Computed values

We ran transition-state theory on r2SCAN+rVV10 on a single Mn adatom on Cu(110) (remark: this method missed its lab check on barriers; the prefactor is assumed, and may be tenfold off) and found that its adatom-surface atom exchange rate per path at 25 °C is 1.2e+08 s⁻¹, its adatom-surface atom exchange rate per path at 100 °C is 8.7e+08 s⁻¹, its adatom-surface atom exchange rate per path at 250 °C is 7.9e+09 s⁻¹ and its adatom-surface atom exchange rate per path at 400 °C is 2.7e+10 s⁻¹.